Computed values

* PtTiS₄ in P2/m, #10: r2SCAN+rVV10 shifted to the HSE06 gap refractive index at long wavelengths 3.68, electronic permittivity 13.6, refractive index at 589 nm 3.31, birefringence at long wavelengths 0.882, birefringence at 589 nm 1.253, onset of direct absorption at 1 per μm 1.35 eV
* W₂MoTe₂Se₄ in P3m1, #156: r2SCAN shifted to the HSE06 gap+SOC refractive index at long wavelengths 3.64, electronic permittivity 13.3, refractive index at 589 nm 4.19, birefringence at long wavelengths 0.797, birefringence at 589 nm 1.059, onset of direct absorption at 1 per μm 1.29 eV
* Rb₂Na₂BaBi₂ in R-3m, #166: r2SCAN+rVV10 shifted to the HSE06 gap refractive index at long wavelengths 3.02, electronic permittivity 9.12, refractive index at 589 nm 3.85, birefringence at long wavelengths 0.072, birefringence at 589 nm 0.258, onset of direct absorption at 1 per μm 0.86 eV
* Na₂MnIn₂O₆ in C2/m, #12: r2SCAN+U shifted to the HSE06 gap refractive index at long wavelengths 1.98, electronic permittivity 3.91, refractive index at 589 nm 2.05, birefringence at long wavelengths 0.193, birefringence at 589 nm 0.227, Abbe number 18
* Pb₂BrF₃ in C2/m, #12: r2SCAN shifted to the HSE06 gap+SOC refractive index at long wavelengths 2.03, electronic permittivity 4.12, refractive index at 589 nm 2.10, birefringence at long wavelengths 0.095, birefringence at 589 nm 0.113, Abbe number 19
* SrCe2PN5 in I4/mcm: r2SCAN shifted to the HSE06 gap refractive index at long wavelengths 3.04, electronic permittivity 9.24, refractive index at 589 nm 3.87, birefringence at long wavelengths 0.223, birefringence at 589 nm 0.538, onset of direct absorption at 1 per μm 1.84 eV
* CaVSi2O7 in C2: r2SCAN+U shifted to the HSE06 gap refractive index at long wavelengths 1.87, electronic permittivity 3.50, refractive index at 589 nm 1.92, birefringence at long wavelengths 0.118, birefringence at 589 nm 0.143, Abbe number 21
* Sn₄Te₃S in Pmn2₁, #31: r2SCAN+rVV10 shifted to the HSE06 gap refractive index at long wavelengths 6.49, electronic permittivity 42.1, refractive index at 589 nm 3.76, birefringence at long wavelengths 0.499, birefringence at 589 nm 0.574, onset of direct absorption at 1 per μm 0.34 eV
* spinel ZnFeCrO₄ in Imma, #74: r2SCAN+U shifted to the HSE06 gap refractive index at long wavelengths 2.13, electronic permittivity 4.52, refractive index at 589 nm 2.21, birefringence at long wavelengths 0.008, birefringence at 589 nm 0.014, onset of direct absorption at 1 per μm 3.10 eV
* BiGaSnO₅ in C2/c, #15: r2SCAN shifted to the HSE06 gap refractive index at long wavelengths 2.13, electronic permittivity 4.52, refractive index at 589 nm 2.20, birefringence at long wavelengths 0.075, birefringence at 589 nm 0.071, Abbe number 20
* Ba₂SiSe₄ in Ama2, #40: r2SCAN+rVV10 shifted to the HSE06 gap refractive index at long wavelengths 2.26, electronic permittivity 5.12, refractive index at 589 nm 2.37, birefringence at long wavelengths 0.053, birefringence at 589 nm 0.061, Abbe number 15
* Cs₆ZnF₈ in R-3, #148: r2SCAN shifted to the HSE06 gap refractive index at long wavelengths 1.53, electronic permittivity 2.35, refractive index at 589 nm 1.54, birefringence at long wavelengths 0.001, birefringence at 589 nm 0.001, Abbe number 76
* Tl₃Nd₂TbTe₆ in C2/m, #12: r2SCAN+rVV10 shifted to the HSE06 gap refractive index at long wavelengths 3.01, electronic permittivity 9.05, refractive index at 589 nm 3.56, birefringence at long wavelengths 0.029, birefringence at 589 nm 0.023, onset of direct absorption at 1 per μm 2.20 eV
* CsSr2GaO4 in Cmcm: r2SCAN shifted to the HSE06 gap refractive index at long wavelengths 1.81, electronic permittivity 3.28, refractive index at 589 nm 1.84, birefringence at long wavelengths 0.016, birefringence at 589 nm 0.017, Abbe number 36
* C₂H₆N₄S in P-1, #2: r2SCAN+rVV10 shifted to the HSE06 gap refractive index at long wavelengths 1.73, electronic permittivity 2.99, refractive index at 589 nm 1.76, birefringence at long wavelengths 0.173, birefringence at 589 nm 0.195, Abbe number 32
* TlAcI in P-3m1: r2SCAN shifted to the HSE06 gap+SOC refractive index at long wavelengths 3.61, electronic permittivity 13.0, refractive index at 589 nm 3.53, birefringence at long wavelengths 0.697, birefringence at 589 nm 0.195, onset of direct absorption at 1 per μm 0.73 eV
* C₂₁H₂₄O₈S₂ in P1, #1: r2SCAN+rVV10 shifted to the HSE06 gap refractive index at long wavelengths 1.68, electronic permittivity 2.83, refractive index at 589 nm 1.71, birefringence at long wavelengths 0.123, birefringence at 589 nm 0.140, Abbe number 31
* C₁₀H₉Mo₂N₃O₈ in P-1, #2: r2SCAN+rVV10 shifted to the HSE06 gap refractive index at long wavelengths 1.94, electronic permittivity 3.76, refractive index at 589 nm 2.01, birefringence at long wavelengths 0.332, birefringence at 589 nm 0.391, Abbe number 17
* Cs₂OsBr₂F₄ in Fmmm, #69: r2SCAN+rVV10 shifted to the HSE06 gap refractive index at long wavelengths 1.77, electronic permittivity 3.12, refractive index at 589 nm 1.80, birefringence at long wavelengths 0.262, birefringence at 589 nm 0.311, onset of direct absorption at 1 per μm 3.22 eV
* La₂AgGaTe₅ in Cmc2₁, #36: r2SCAN+rVV10 shifted to the HSE06 gap refractive index at long wavelengths 3.36, electronic permittivity 11.3, refractive index at 589 nm 3.86, birefringence at long wavelengths 0.123, birefringence at 589 nm 0.169, onset of direct absorption at 1 per μm 1.14 eV
* Tl₂PtBr₄Cl₂ in C2/m, #12: r2SCAN+rVV10 shifted to the HSE06 gap refractive index at long wavelengths 2.31, electronic permittivity 5.32, refractive index at 589 nm 2.49, birefringence at long wavelengths 0.104, birefringence at 589 nm 0.173, onset of direct absorption at 1 per μm 2.52 eV
* BaV₁₀O₁₇ in C2/c, #15: r2SCAN+U shifted to the HSE06 gap refractive index at long wavelengths 2.56, electronic permittivity 6.55, refractive index at 589 nm 3.42, birefringence at long wavelengths 0.523, birefringence at 589 nm 1.429, onset of direct absorption at 1 per μm 2.05 eV
* TlAsClF₃ in P-1, #2: r2SCAN shifted to the HSE06 gap refractive index at long wavelengths 1.80, electronic permittivity 3.22, refractive index at 589 nm 1.84, birefringence at long wavelengths 0.095, birefringence at 589 nm 0.109, Abbe number 27
* KSbF₄ in Pmmn, #59: r2SCAN shifted to the HSE06 gap refractive index at long wavelengths 1.57, electronic permittivity 2.47, refractive index at 589 nm 1.59, birefringence at long wavelengths 0.023, birefringence at 589 nm 0.024, Abbe number 36